Calculated properties

Crystal; System; Method; Remark; Result
reaction Pt(Cp)* + O* → Pt(cyclo[CCHCHCHCH])* + OH* on Pt(111); -; r2SCAN+rVV10//rev-vdW-DF2; "this method puts whole depositions too far uphill; an adsorbate's ring lies on the surface, and has nearly left its metal"; ΔE of reaction with adsorbates at infinite separation 0.10 eV
β-Si3N4(0001) with 6.0 NH2 and 6.0 NH per nm²; "reaction N-Zr(NH2)2(NMe2)* + NH3 → N-Zr(NH2)3* + HNMe2 (co-reactant's ligand exchange; following N-H* + Zr(NMe2)4 → N-Zr(NMe2)3* + HNMe2 and then N-Zr(NMe2)3* + NH3 → N-Zr(NH2)(NMe2)2* + HNMe2 and then N-Zr(NH2)(NMe2)2* + NH3 → N-Zr(NH2)2(NMe2)* + HNMe2; the grafted Zr is bonded to one N, one NH and one NH2 of the surface), 1.50 nm² cell"; r2SCAN+rVV10; -; "highest occupied orbital energy E_HOMO of the unreacted slab (vacuum level at zero) -4.61 eV; vacuum-aligned lowest empty level of the slab before the surface reaction -0.97 eV; outward dipole moment of the cell at the transition state relative to the unreacted surface -0.02 e Å"
La substituting for Hf at the (011) twin boundary in monoclinic HfO2; substituting on the most open Hf site, charge -1, one solute atom per 1.13 nm²; r2SCAN; "not checked against measurements; no finite-size charge correction; the two grains differ in potential"; segregation energy from substitutional solution in the HfO2 bulk (negative when the solute is bound) -1.45 eV
the reaction SiHCl3* → SiCl3* + H* on Si-terminated TaSi2(10-12) precovered with 7.9 CH3O per nm²; 1.53 nm² cell; harmonic transition-state theory on RPBE//rev-vdW-DF2; "the surface itself rearranges; the layer rearranges into a lower form than its reference; an adsorbed state may be short-lived; the layer has a lower arrangement that the search missed; counts from the reactant's rearranged layer; the search may have missed a lower arrangement of the layer; may include a further rebuilding of the surface; the barrier may be too low, as DFT didn't follow the whole path; may be too fast, as any rise to the separated fragments isn't counted; the reactant is unbound in this method, so this means little"; "log10 of the rate constant of the forward reaction in s⁻¹ at 200 °C 3.2; log10 of the rate constant of the forward reaction in s⁻¹ at 300 °C 4.9; log10 of the rate constant of the forward reaction in s⁻¹ at 400 °C 6.1"
gaseous SnMeF3; name: trifluoro(methyl)tin; G0W0@ωB97X-D3(BJ)//ωB97X-D3(BJ); -; binding energy of the occupied level numbered 1 from the HOMO, degenerate sets counted once 13.0 eV
a-Ga-Zn-O (cation ratio Ga:Zn = 5:1); "O atom (bonded to 3 Ga; 3.87 Å from the defect) at interstitial H (charge +1; as a hydroxyl; nearest metals Ga at 2.3 Å, Ga at 2.4 Å, Ga at 2.6 Å, Zn at 2.6 Å and Ga at 3.1 Å)"; r2SCAN; "not checked against measurements; a learned potential made the glass; without the cell's charged background, about 0.2 eV higher per unit of positive charge; with the core hole its sign may differ"; "initial-state O 1s binding energy relative to the average for oxygen in the defect-free film 0.16 eV; initial-state chemical shift of the O 1s XPS binding energy from the same atom's defect-free value 0.19 eV"
amorphous In-Ga-Zn-O (In:Ga:Zn = 1:4:1); "O atom (bonded to 2 In, 1 Ga and 1 Zn; to 1 In, 1 Ga and 1 Zn without the defect; 3.90 Å from the defect) at an O vacancy holding one H (charge -1; as H on metal; the missing O was bonded to 2 Ga; nearest metals Ga at 1.9 Å, Ga at 2.3 Å, Zn at 2.6 Å, Ga at 2.9 Å and Zn at 3.0 Å)"; LAK on r2SCAN geometries; "such values missed their lab check; a learned potential made the glass; metals trap two of the electrons, and in HSE06 such forms are almost never as stable as charge +1; the sign means little, as η is near 1"; oxygen-17 quadrupolar coupling C_Q -3.30 MHz
amorphous In-Ga-Zn-O (In:Ga:Zn = 3:2:1); "O atom (bonded to 3 In and 1 Ga; 2.82 Å from the defect) at an O vacancy (charge +2; the missing O was bonded to 4 In; nearest metals In at 2.3 Å, In at 2.4 Å, In at 2.6 Å, In at 2.7 Å and Ga at 3.3 Å)"; LAK on r2SCAN geometries; "such values missed their lab check; a learned potential made the glass; the structure isn't a minimum in HSE06"; oxygen-17 quadrupolar coupling C_Q 1.97 MHz
OH⁻ attack on a HfF3-OHf(OH)3 cluster representing HfO2 with Hf–O bond rupture in aqueous medium; 3 further explicit waters, etchant at 1 mol/L, hydrolysis; ωB97M-V/SMD//B3LYP-D4; "this method missed its lab check; includes the metal's uptake of water; the metal may hold too few waters; forms with a further bridge, which can be much lower, were left out"; "relative Gibbs energy of the pre-reactive complex (25 °C, separated reactants as zero) -192.5 kJ mol⁻¹; activation free energy ΔG‡ for breaking the Hf-O bond at 25 °C (referenced to infinitely separated reactants) -126.0 kJ mol⁻¹; ΔG(separated reactants → product complex) at 25 °C -145.0 kJ mol⁻¹"
gas-phase protolysis Ni(Me-amd)2 + N2H4 → Ni(Me-amd)(NH2NH) + HMe-amd; HMe-amd: N,N'-dimethylacetamidine, Me-amd: N,N'-dimethylacetamidinate; ωB97M-V//ωB97X-D3(BJ); this method missed its lab check on transition metals' reaction enthalpies; "ΔH_rxn at 298 K 37.9 kJ mol⁻¹; ΔG of reaction at 100 °C and 1 bar 27.9 kJ mol⁻¹; ΔG of reaction at 200 °C and 1 bar 23.8 kJ mol⁻¹; ΔG of reaction at 300 °C and 1 bar 19.5 kJ mol⁻¹; ΔG of reaction at 400 °C and 1 bar 15.0 kJ mol⁻¹"
gas-phase dissociative ionization e⁻ + TiF3(NMe2) → TiF3⁺ + NMe2 + 2 e⁻; -; CCSD(T)//ωB97X-D3(BJ); "not checked against measurements; some of this molecule's thresholds have a large triples correction"; thermodynamic threshold energy at 0 K 12.79 eV
diffusion of the pair of substitutional S and a vacancy on Si sites along the coincidence interface of tetragonal MoSi2(110) with N-terminated WC-type TaN(0001); matched at 4:9 surface cells, rotated by 0.1°, TaN strained by 2.8% and 2.5%; r2SCAN; "this method missed its lab check; an idealized interface"; energy of the defect at the boundary minus that of the same defect in bulk MoSi2 -1.38 eV